{"formula": "reaction [RhCl(CO)2]2(g) → 2 Rh(s) + 2 C(s) + 2 CO2(g) + Cl2(g)", "xc": "rev-vdW-DF2", "remark": "this method missed its lab check, putting depositions too far uphill", "reaction energy without zero-point or thermal corrections [eV]": -0.16, "Gibbs reaction energy at 200 °C, all gases at 1 bar each [eV]": -1.04, "Gibbs reaction energy at 300 °C, all gases at 1 bar each [eV]": -1.21, "Gibbs reaction energy at 400 °C, all gases at 1 bar each [eV]": -1.38}
{"formula": "gaseous tris(acetylacetonato)gallium (Ga(acac)3)", "case": "C atom (bonded to H and 2 C; one of 3 alike), isolated molecule", "xc": "r²SCAN+rVV10", "bond distance R(C–H) [Å]": 1.08, "d(C–C) [Å]": 1.40}
{"formula": "aqueous cleavage of the Si-O bond of Si(C3H7)(OH)2-OSiH3 (a cluster model of a low-k film or a silane's monolayer) by water", "case": "3 additional explicit water molecules, pure water, associative mechanism", "xc": "LC-ωPBE-D3(BJ)/SMD//B3LYP-D4", "remark": "this method missed its lab check; in ωB97M-V/SMD it lies below a neighboring minimum, so is no barrier from that side", "ΔG(separated reactants → TS1) for Si-O formation with 2 H transfers at 25 °C [kJ/mol]": 103.5}
{"formula": "O interstitial in amorphous InGaZnO4 (cooling rate 3 K/ps)", "case": "at a site where it rests at charge 0 as a peroxide ion, with O bonded to Zn at 2.08 Å, Ga at 2.20 Å, Zn at 2.21 Å, and O bonded to Ga at 1.93 Å, In at 2.20 Å", "xc": "hybrid DFT (HSE06)", "remark": "a learned potential made the glass; not checked against measurements, and a related check on crystals missed; a single hole may be bound too weakly; one site in one model", "(0/−) defect level below the bottom of the conduction band [eV]": 0.73, "(−/2−) defect level below the bottom of the conduction band [eV]": 0.68, "(0/−) defect level above the top of the valence band [eV]": 1.75, "(−/2−) defect level above the top of the valence band [eV]": 1.80}
{"formula": "TiN(001)/a-HfO2/TiN(001) (+5.2 O/nm²)", "case": "Hf atom (bonded to 6 O at 1.96 to 2.20 Å and 1 N at 2.57 Å; 2.1 Å from the defect's centre; 2.5 Å into the amorphous HfO2 from the electrode's outer plane) at an O vacancy (2.1 Å into the amorphous HfO2 from the electrode's outer plane) in a stack", "xc": "PBEsol ΔSCF on r²SCAN geometries", "remark": "atoms' shifts narrowly missed their lab check; one small model of the interface; the stack has a lower, rebuilt form; includes a wider rearrangement of the stack; atoms move off their sites; the oxide's binding energies are probably too high", "Hf 4f binding energy relative to gas-phase HfF4 (solid referenced to the Fermi level, gas to the vacuum level) [eV]": -8.93}
{"formula": "Cu2O(100) with 5.6 bridging OH per nm² (a model of copper's native oxide)", "case": "reaction HfCp(NMe2)3 → Hf(C5H5)(NMe2)2* + NMe2* (with further changes of bonds; HfCp(NMe2)3 = (cyclopentadienyl)tris(dimethylamido)hafnium), 1.43 nm² cell, gas at 10 Pa", "xc": "transition-state theory on optB88-vdW//r²SCAN+rVV10", "remark": "r2SCAN+rVV10 missed its lab check on sticking probabilities; a lower path may exist; other bonds change too; the product can fall back, so it assumes a further step that takes 1 s; with estimated vibrations", "log10 of the net rate per site in s⁻¹ at 150 °C, ignoring competing reactions": 1.6, "log10 of the net rate per site in s⁻¹ at 250 °C, ignoring competing reactions": 0.5, "log10 of the net rate per site in s⁻¹ at 350 °C, ignoring competing reactions": -0.9, "log10 of the net rate per site in s⁻¹ at 450 °C, ignoring competing reactions": -3.0}
{"formula": "a shorted capacitor of tetragonal (P4mm) KNbO3 (001) between Co-ended CoAl(001) electrodes", "case": "17 cation planes thick, ending in NbO2, CsCl-type CoAl strained to fit the film, abrupt single-domain model", "xc": "HSE06 band edges on the r²SCAN+rVV10 line-up", "remark": "this method missed its lab check; sensitive to the k-mesh; carriers spilled into the film in r2SCAN+rVV10, so barriers and fields reflect a pinned band edge, not the interface", "electron Schottky barrier height with polarization pointing away from the interface [eV]": 0.71, "electron injection barrier at the electrode to which the polarization points [eV]": -0.12, "p-type Schottky barrier with polarisation pointing away from the interface [eV]": 2.20, "p-type SBH (polarization into the interface) [eV]": 3.02}
{"formula": "F-43m InP host with magnesium incorporated at 1.56% of the indium lattice positions (3.1×10²⁰ cm⁻³)", "case": "periodic doping, neutral charge state, lattice vectors held at pristine r2SCAN+rVV10 values, SOC off", "xc": "DFT (r2SCAN)", "remark": "not checked against measurements", "band velocity at EF normalised to the undoped value after correction for band folding by the dopant array": 0.97, "spectral weight of the band crossing EF after unfolding [%]": 98, "proportion of the band's wavefunction weight on Mg sites at E = EF [%]": 0.2, "projected weight of the undoped band on the atom to be replaced, at the Fermi surface [%]": 0.4}
{"formula": "adsorbed C2 on ε-TaN(10-11) (N termination)", "xc": "rev-vdW-DF2", "Bader charge on the adsorbate (net) [e]": -1.47, "Δφ on adsorption at 1.12 nm² per adsorbate [eV]": 0.34, "highest harmonic wavenumber of the adsorbate [cm⁻¹]": 1515}
{"formula": "scission of surface-bound Ti(NH3)F4 into surface-bound TiF4 and NH3 on the N/Ti termination of TiN(100)", "xc": "harmonic transition-state theory on RPBE//rev-vdW-DF2", "remark": "a lower minimum than the products' lies just after the saddle", "log10 of the reverse rate constant in s⁻¹ at 300 °C, per site at unit coverages": 6.6}
{"formula": "clean Si(001)-2×1, with one Sn atom in the nearest like top site that isn't bonded to the site", "case": "reaction SiH3CH3(g) → SiH2CH3* + H* (dissociative adsorption) at the two atoms of one dimer (bare Si and bare Si), 2.36 nm² cell", "xc": "HSE06-D3(BJ)//r²SCAN+rVV10", "remark": "r2SCAN+rVV10 missed its lab check on barriers", "Ea from the adsorbed state [eV]": 0.39, "relative energy of the transition state (zero = separated reactants) [eV]": -0.36, "activation energy for the back reaction [eV]": 2.01}
{"formula": "single Al adatom on free-standing monolayer h-BN containing a B monovacancy with its 3 edge atoms substituted by O", "case": "at the top of the penetration barrier", "xc": "r²SCAN+rVV10", "absolute out-of-plane displacement from the sheet mid-plane [Å]": 0.18, "QTAIM charge of Al [e]": 2.09, "Al magnetic moment (Hirshfeld) [μB]": 0.34, "N↑ − N↓ [μB]": 1, "nearest-neighbor Al–O distance [Å]": 1.79, "nearest-neighbor Al–B distance [Å]": 1.99}
{"formula": "interstitial H near the interface of Si3N4 with GaN of either polarity", "case": "1.8 Å into the amorphous Si3N4 from interface 2, the N face, (000-1), of GaN against Si3N4, bonded to 1 N at charge +1, bonded to 1 Si at charge -1, Fermi level at the VBM of GaN, against H2 molecules", "xc": "DFT (r2SCAN)", "remark": "one site in one model; its depth differs with its charge; not checked against measurements", "E_f (q = -1) [eV]": 2.60}
{"formula": "OH-terminated amorphous SiO2 (4.1 OH nm⁻²)", "case": "etch step (*O)Si(OH)3 + H2O(g) → *OH + Si(OH)4(g) (H2O breaking the last Si-O back bond; once the site has reacted with 2 H2O), initial d(Si-O) = 1.61, 1.61, 1.63, 1.65 Å at the reacting Si, 1.63 Å bond broken, cell area 1.45 nm²", "xc": "r²SCAN+rVV10", "remark": "one patch of a glass that a learned potential made; one site of one small amorphous model; the surface is metastable, as it has a lower form", "change in outward dipole moment per cell after the reaction step and removal of any gaseous product, relative to the surface before the step [e Å]": -0.21}
{"formula": "amorphous HfO2 film between (111)-oriented platinum electrodes", "case": "O atom (bonded to 3 Hf at 2.09 to 2.19 Å and 1 Pt at 2.14 Å; 1.9 Å into the amorphous HfO2 from the electrode's outer plane) in a stack", "xc": "PBEsol ΔSCF on r²SCAN geometries", "remark": "atoms' shifts narrowly missed their lab check; one small model of the interface; the stack has a lower, rebuilt form; the oxide's binding energies are probably too high", "O 1s core-level binding energy referenced to EF and calibrated against one experimental peak [eV]": 530.00}
{"formula": "the aqueous cleavage of the Si-Si bond of Si(OH)3-SiH3 (a cluster model of silicon) by water", "case": "1 further explicit water, in pure water, associative path", "xc": "r²SCAN-D4/SMD//B3LYP-D4", "remark": "this method missed its lab check; in ωB97M-V/SMD it lies below a neighboring minimum, so is no barrier from that side", "free energy of the Si–O bond-forming transition state TS1 relative to the isolated reactants at 25 °C [kJ/mol]": 62.2}